First-principles data

PBEsol ΔSCF on r²SCAN+rVV10 geometries gives a surface Al atom (bonded to 3 O, and to C of the adsorbate; level with the adsorbate-free surface's top heavy atom) beside reacted SiMe3(NMe2) (split into C4H12NSi (on Al and O) and CH3 (on Al)) on bare amorphous Al2O3 (coverage 0.90 per nm²) (remark: its lab check passed, but had no case like this; one small patch, and a learned potential made the glass; other products may be lower) an Al 2p3/2 BE shift from the substrate signal of -0.94 eV.